{"formula": "monolayer PtS2 on a polar monolayer of CuGaP2Se6", "case": "√3×√3 on 1×1 cells, rotated by 30°, the polar layer strained to fit, the polar layer's dipole away from PtS2, which lies on its side without the Cu", "xc": "rev-vdW-DF2", "remark": "not checked against measurements; the polarity is only the starting one, as the polar layer doesn't keep both", "electrostatic potential difference (top vacuum minus bottom vacuum) [V]": -0.473}
{"formula": "InP (indium phosphide)", "case": "O on the P site paired with Si on the In site, charge +2, atom: Si with 1 O at 1.63 Å and 3 P at 2.30 to 2.35 Å, part of the defect", "xc": "PBEsol ΔSCF on r²SCAN geometries", "remark": "such values missed their lab check; one k-point can split like atoms by about 0.3 eV; the frozen core may make Si's shifts 10 to 20% too large", "Si 2p core-level shift with respect to Si_In in the +1 charge state [eV]": 0.25}
{"formula": "anatase TiO2 with 1 Pb for Ti and 2 Ta for Ti in 16 formula units", "case": "lowest arrangement found, stress-free, space group P1, the ideal anatase cell's axes a ≤ b", "xc": "DFT-LDA", "remark": "the same calculation in r2SCAN+rVV10 missed its lab check; the cell is polar, so this may be a frozen ferroelectric's response; the gap is narrow, which makes responses unsure", "Δε_soft/ε_ion along a": 0.10, "soft-mode dielectric strength normalised to the sum over all polar phonons (E ∥ b)": 0.34, "fraction of the c-axis ionic permittivity due to the soft mode": 0.13}
{"formula": "interstitial O defect in the near-interface region of an amorphous Al₂O₃/monolayer MoS₂ stack", "case": "0.4 Å into the monolayer MoS2 from interface 1, bonded to 1 S at charge 0, bonded to 2 Al + 1 H at charge -2", "xc": "TASK", "remark": "one site in one model; a metastable level in HSE06; the defect moves or rebonds away from this site; its depth differs with its charge; the same calculation in HSE06 missed its lab check", "defect level (-1/-2) above the valence band edge of monolayer MoS₂ [eV]": 1.41}
{"formula": "WS₂ multilayer of 6 layers stacked AbA CaC AbA BcB AbA BcB", "case": "stacking listed bottom to top, anions in uppercase", "xc": "optB86b-vdW", "remark": "not checked against measurements; this method probably binds layers somewhat too strongly", "interlayer binding energy E_b per interface [meV/Å²]": 25.13}
{"formula": "gaseous C6F14", "case": "name: perfluorohexane", "xc": "binary-encounter-Bethe (BEB) theory on G0W0 levels//ωB97X-D3(BJ)", "remark": "this method missed its lab check", "peak total electron-impact ionisation cross-section [Å²]": 24.2}
{"formula": "Ga dangling bond with three N back-bonds and added SH near the Si₃N₄ interface on the polar faces of GaN", "case": "depth 0.6 Å in the GaN, Ga-polar (0001) face against Si₃N₄, interface 1", "xc": "HISS", "remark": "one site in one model; the site was built around H, so may be tight; a lower structure may be missing; a nearby site is lower; a lower state of another sort isn't counted; not checked against measurements", "E_B vs. free SH radical, positive if bound, constant charge +1 [eV]": -0.43}
{"formula": "bare (110)-oriented NiAl surface", "case": "ordered monolayer of the phosphonic acid C8H19O3P (R-PO(OH)2 → RPO3H* + ½ H2, R = octyl)", "xc": "r²SCAN+rVV10 on rev-vdW-DF2 geometries", "remark": "not checked against measurements; a small difference, which magnifies errors", "reaction energy per additional molecule as coverage goes from 3.46 to 4.33 nm⁻² (negative if favourable) [eV]": -3.4}
{"formula": "gas-phase silylation Cu(dmap)2 + SiHCl3 → Cu(SiCl3)(dmap) + Hdmap", "case": "Hdmap: 1-dimethylamino-2-propanol, dmap: 1-dimethylamino-2-propoxide", "xc": "r²SCAN-D4//ωB97X-D3(BJ)", "remark": "not checked against measurements", "H(products) − H(reactants) at 298 K [kJ/mol]": 75.9}
{"formula": "Mo2C", "sg": "Pbcn", "case": "interstitial O, another low site, O next to 4 Mo and 3 C, 1.54 Å from the nearest ideal Mo site", "xc": "r2SCAN meta-GGA", "shortest oxygen-molybdenum distance [Å]": 1.94, "shortest oxygen-carbon distance [Å]": 2.30}
{"formula": "monoclinic hafnium oxide", "case": "Ba on the Hf site paired with F on the O site, 3-coordinate O site, mean O–Hf bond length 2.08 Å, spin-only moments 1 μB (charge 0) and 0 μB (charge -1)", "xc": "HISS", "remark": "one charge is never the lowest (negative U); such values missed their lab check", "Franck–Condon energy E_FC in final charge state 0, from the ground-state geometry of initial charge state -1 [eV]": 1.39, "dimensionless Huang–Rhys coupling constant S for the defect relaxing in charge state 0 from its charge -1 geometry": 55, "effective phonon energy ħΩ in charge state 0, along the 0/-1 configuration coordinate [meV]": 21, "Franck–Condon energy E_FC in final charge state -1, from the ground-state geometry of initial charge state 0 [eV]": 1.79, "dimensionless Huang–Rhys coupling constant S for the defect relaxing in charge state -1 from its charge 0 geometry": 70, "effective phonon energy ħΩ in charge state -1, along the 0/-1 configuration coordinate [meV]": 23}
{"formula": "gas-phase reaction BI(CH₃)₂ + HI → BI₂CH₃ + CH₄", "xc": "PW6B95-D3(BJ)//ωB97X-D3(BJ)", "remark": "the same calculation in ωB97M-V missed its lab check on activation energies", "enthalpic barrier at 298 K from infinitely separated reactants along the singlet reaction path [kJ/mol]": 87.7}